DFT results

Formula  Symmetry  Case  Theory  Density of states within about 0.4 eV of the Fermi energy [states/eV per atom]
Sc$_{6}$ZnAl$_{5}$  Cmmm, orthorhombic  $\mathrm{V_{Sc}}^{×}$ center (14-fold site), 36-site supercell  GGA-PBEsol  0.556